Computed values

r2SCAN predicts that Ru₆WTi₅ in Immm has a NN Ti–Ru separation of 2.65 Å and a NN W–Ru separation of 2.66 Å. r2SCAN gives Sc₃NS₂ in P3̄m1 a NN Sc–N separation of 2.31 Å and a NN Sc–S separation of 2.56 Å.